Calculated properties

Within r2SCAN+rVV10, a 5-layer stack of WSe2 in AbA BcB CbC BcB CaC stacking (stacking notation starts at the bottom, capitals mark anions) is found to have a lattice constant set equal to that of the freestanding monolayer of 3.303 Å. Within r2SCAN+rVV10, octafluorocyclobutane adsorbed on bare NiSi(010), in the setting Pnma, whose b is the shortest axis (coverage 0.89 per nm², intact) (remark: the thin slab distorts; the surface is metastable, as it has a lower form; at best metastable, as a reacted form is lower in r2SCAN+rVV10) is found to have a net Bader charge of the adsorbate of -0.08 e and a change in work function on adsorption (ΔΦ) of -0.14 eV. Within r2SCAN, the 4H polytype of SiC (P6₃mc) with arsenic substituted for 2.78% of its carbon atoms (1.3×10²¹ dopants per cm³) (neutral dopant in a periodic supercell, hexagonal site with 4 Si neighbors, undoped r2SCAN lattice parameters, 3m site symmetry, without SOC) (remark: not checked against measurements; another form is close in energy, and other methods may prefer it) is found to have a Fermi level position above the conduction band edge of the undoped host in the rigid-band approximation (RBA) at the same electron count of 0.378 eV and a DOS at the Fermi level in the rigid-band approximation (undoped host, same electron density) of 7.7e+21 per eV per cm³. Within HSE06, a Mn-for-Y substitution in cubic yttria (space group Ia-3) (energetically preferred configuration in each charge state) (remark: not checked against measurements) is found to have a defect relaxation volume in charge state -1 at EF = E_VBM of -2.5 Å3 and a relaxation volume for q = -1, EF at the CBM of -7.2 Å3. gaseous IrF5 (name: iridium pentafluoride) was studied in PBE0-D3(BJ)//ωB97X-D3(BJ) (remark: not checked against measurements), where its E(neutral) − E(anion) with both at the neutral equilibrium geometry equals 4.33 eV, its EA (adiabatic) equals 4.74 eV and its negative-ion vertical detachment energy equals 5.05 eV. Within HSE06 on r2SCAN+rVV10 geometries, a 5-monolayer-thick WS₂ film stacked AbA/BcB/AbA/CaC/AcA from bottom to top (stacking notation starts at the bottom, capitals mark anions) (remark: not checked against measurements) is found to have a K-valley conduction band edge Ec relative to the vacuum level on the upper side of -3.803 eV, a CBM weight on layer 1 from the bottom of 0.00 %, a CBM weight on layer 2 from the bottom of 0.00 %, a CBM weight on layer 3 from the bottom of 0.00 %, a CBM weight on layer 4 from the bottom of 100 % and a CBM weight on layer 5 from the bottom of 0.00 %. A B-site vacancy (V_B) in BN (space group F4̄3m) (lowest-energy structure taken separately for each charge) was studied in DD-r2SCAN (remark: not checked against measurements), where its charge-state transition level (1-/0) referenced to the VBM equals 2.68 eV, its pressure coefficient of the (0/-1) charge transition level with respect to the valence band edge equals 3 meV/GPa and its pressure coefficient of the (0/-1) transition level relative to the conduction band, as depth below the CBM equals 1 meV/GPa. A complex of a Zn-on-Ga antisite and W at the In position (Zn_Ga–W_In) in InGaZnO₄ (space group P2/m) (Ga and Zn ordered in rows, charge +2, on the In site with 6 O at 2.15 to 2.21 Å, atom: Zn with 5 O at 1.96 to 2.18 Å, part of the defect) was studied in PBEsol ΔSCF on r2SCAN geometries (remark: such values missed their lab check, which had only other elements), where its Zn 2p core-level shift (CLS) referenced to the ideal bulk crystal equals 0.34 eV.